Calculated properties

PBE gives Ga2AlInO6 (R3) (-1% biaxial strain in the (0001) plane) an E<sub>strain</sub> of 3.039 meV per atom and an average of the two in-plane principal stresses (tension taken as positive) of -4.389 GPa.
GFN1-xTB (tight binding) predicts that Ag5Cl3I2 (Immm) (+1% biaxial strain in the (001) plane) has an E<sub>strain</sub> of 0.889 meV per atom and an average of the two in-plane principal stresses (tension taken as positive) of 0.576 GPa.
GFN1-xTB (tight binding) gives InGaAlP3 (Cm) (-1% uniaxial strain along [010]) an E<sub>strain</sub> of 0.682 meV per atom and a uniaxial normal stress (compression negative) of -0.931 GPa.
PET-OMat-S (machine-learned potential) predicts that a nanosheet of CrTe<sub>2</sub> (-1.6% uniaxial strain along the shortest lattice vector) has an E<sub>strain</sub> of 0.767 meV per atom and an in-plane uniaxial stress (+ tensile, − compressive) of -0.355 N/m.
PET-MAD-S 1.6 (machine-learned potential) gives B1 NZr (+3% equibiaxial strain in (001), other strain components zero) an E<sub>strain</sub> of 34.86 meV per atom and an average of the two in-plane principal stresses (tension taken as positive) of 14.52 GPa.
PET-MAD-S 1.6+D3(BJ) (machine-learned potential) predicts that HfS<sub>3</sub>Se<sub>3</sub>Zr<sub>2</sub> (P3m1) (uniaxial strain ∥ [11-20]: -4.5%, transverse dimensions constant) has an E<sub>strain</sub> of 20.61 meV per atom and a uniaxial normal stress (compression negative) of -6.323 GPa.
MACE-MPA-0 (machine-learned potential) gives AlGaO<sub>3</sub> (R-3) (biaxially strained by +2.4% in the (10-10) plane) an E<sub>strain</sub> of 12.90 meV per atom and an average of the two in-plane principal stresses (tension taken as positive) of 8.936 GPa.
PET-OMat-S (machine-learned potential) predicts that GePt<sub>2</sub>Si (Pmma) (biaxially strained by +1.5% in the (001) plane) has an E<sub>strain</sub> of 4.936 meV per atom and an average of the two in-plane principal stresses (tension taken as positive) of 3.303 GPa.
GFN1-xTB (tight binding) predicts that Bi2Te2Se (R3m) (+1.6% uniaxial strain along [1-100], other dimensions held) has an E<sub>strain</sub> of 1.495 meV per atom and a uniaxial normal stress (compression negative) of 1.006 GPa.
PBE predicts that Cd<sub>4</sub>HgS<sub>2</sub>Te<sub>3</sub> (Cm) (biaxially strained by +1% in the (100) plane) has an E<sub>strain</sub> of 1.021 meV per atom and an average of the two in-plane principal stresses (tension taken as positive) of 0.603 GPa.
PW91 gives fluorite-type BaF<sub>2</sub> (biaxially strained by -1% in the (110) plane) an E<sub>strain</sub> of 1.535 meV per atom and an average of the two in-plane principal stresses (tension taken as positive) of -0.943 GPa.
MACE-MPA-0 (machine-learned potential) gives Ge<sub>15</sub>Si (Pm) (under uniaxial strain of -4.5% in the [010] direction) an E<sub>strain</sub> of 18.16 meV per atom and a uniaxial normal stress (compression negative) of -5.539 GPa.
PET-OMat-S (machine-learned potential) gives Ba2LaFe3O9 (P-3m1) (+2% uniaxial strain along [11-20], other dimensions held) an E<sub>strain</sub> of 3.824 meV per atom and a uniaxial normal stress (compression negative) of 4.700 GPa.
PET-MAD-S 1.6 (machine-learned potential) predicts that Ge<sub>2</sub>Si<sub>4</sub>W<sub>3</sub> (Fmm2) (biaxially strained by +1.6% in the (010) plane) has an E<sub>strain</sub> of 10.34 meV per atom and an average of the two in-plane principal stresses (tension taken as positive) of 7.299 GPa.
EAM (force field) gives FeNi<sub>3</sub>Pt (I4mm) (biaxially strained by +2% in the (001) plane) (remark: doubtful: it relaxed to a cell whose proportions differ from the given one's by over 8%) an E<sub>strain</sub> of 0.209 meV per atom and an average of the two in-plane principal stresses (tension taken as positive) of -0.047 GPa.
PET-MAD-S 1.6 (machine-learned potential) gives Au<sub>5</sub>Bi (R32) (under uniaxial strain of -0.8% in the [1-100] direction) (remark: doubtful: it relaxed to a cell whose proportions differ from the given one's by over 8%) an E<sub>strain</sub> of 0.082 meV per atom and a uniaxial normal stress (compression negative) of -0.236 GPa.
PBEsol gives La-123 (Ba<sub>2</sub>Cu<sub>3</sub>LaO<sub>7</sub>) (biaxially strained by -3% in the (001) plane) (remark: doubtful) an E<sub>strain</sub> of 23.10 meV per atom.
PBEsol gives MgZnO2 (P3m1) (-2% uniaxial strain along [0001]) an E<sub>strain</sub> of 1.564 meV per atom and a uniaxial normal stress (compression negative) of -1.866 GPa.
PBEsol gives Al<sub>4</sub>As<sub>3</sub>P (P-43m) (uniaxial strain ∥ [001]: +2%, transverse dimensions constant) an E<sub>strain</sub> of 3.022 meV per atom and a uniaxial normal stress (compression negative) of 2.224 GPa.
SevenNet-l3i5 (machine-learned potential) predicts that AgAl<sub>6</sub>CoCu<sub>2</sub> (P3m1) (under uniaxial strain of +0.8% in the [0001] direction) has an E<sub>strain</sub> of 0.292 meV per atom and a uniaxial normal stress (compression negative) of 0.762 GPa.
r2SCAN gives hexagonal CrSi<sub>2</sub> (biaxially strained by -2.25% in the (0001) plane) an E<sub>strain</sub> of 18.63 meV per atom and an average of the two in-plane principal stresses (tension taken as positive) of -12.02 GPa.
PET-MAD-S 1.6 (machine-learned potential) gives CdHgS<sub>4</sub>Zn<sub>2</sub> (Cm) (biaxially strained by -3% in the (100) plane) an E<sub>strain</sub> of 13.44 meV per atom and an average of the two in-plane principal stresses (tension taken as positive) of -3.306 GPa.
PBEsol predicts that Ca<sub>2</sub>F<sub>6</sub>Sr (I4/mmm) (under uniaxial strain of -1.5% in the [100] direction) has an E<sub>strain</sub> of 1.088 meV per atom and a uniaxial normal stress (compression negative) of -1.377 GPa.
PET-MAD-S 1.6 (machine-learned potential) gives Cl<sub>6</sub>Cs<sub>2</sub>LiSc (R-3m) (biaxially strained by +3.6% in the (10-10) plane) an E<sub>strain</sub> of 8.395 meV per atom and an average of the two in-plane principal stresses (tension taken as positive) of 1.233 GPa.
vdW-DF-cx predicts that Li<sub>5</sub>O<sub>5</sub>Ta (C2/m) (under uniaxial strain of +0.75% in the [100] direction) has an E<sub>strain</sub> of 0.258 meV per atom and a uniaxial normal stress (compression negative) of 1.090 GPa.
PBE+D3(BJ) gives BiCuP<sub>2</sub>Se<sub>6</sub> (P-31c) (uniaxial strain ∥ [11-20]: +1.5%, transverse dimensions constant) an E<sub>strain</sub> of 0.865 meV per atom and a uniaxial normal stress (compression negative) of 1.080 GPa.
PET-OMat-S (machine-learned potential) gives CdS<sub>3</sub>Zn<sub>2</sub> (P3m1) (biaxially strained by -0.8% in the (0001) plane) an E<sub>strain</sub> of 0.990 meV per atom and an average of the two in-plane principal stresses (tension taken as positive) of -0.928 GPa.
MACE-MPA-0 (machine-learned potential) gives NNbTa (Cm) (under uniaxial strain of +0.8% in the [100] direction) an E<sub>strain</sub> of 0.741 meV per atom and a uniaxial normal stress (compression negative) of 2.171 GPa.
MACE-MPA-0 (machine-learned potential) gives LaPdGa2 (Cmmm) (-3% uniaxial strain along [001], other dimensions held) an E<sub>strain</sub> of 5.623 meV per atom and a uniaxial normal stress (compression negative) of -2.783 GPa.
PBEsol gives a nanosheet of Mo<sub>3</sub>SSe<sub>3</sub>Te<sub>2</sub> (under an in-plane biaxial strain of +0.5%) an E<sub>strain</sub> of 0.548 meV per atom and an average in-plane stress (tensile positive) of 0.654 N/m.
MACE-MPA-0 (machine-learned potential) predicts that Al<sub>2</sub>N<sub>2</sub>Sc<sub>3</sub>Ta<sub>3</sub> (Amm2) (under uniaxial strain of +1% in the [100] direction) has an E<sub>strain</sub> of 0.732 meV per atom and a uniaxial normal stress (compression negative) of 1.492 GPa.
EAM (force field) predicts that Al2Cu (P-3m1) (+1.5% uniaxial strain along [1-100]) (remark: doubtful: it relaxed to a cell whose proportions differ from the given one's by over 8%) has an E<sub>strain</sub> of 1.060 meV per atom and a uniaxial normal stress (compression negative) of 1.602 GPa.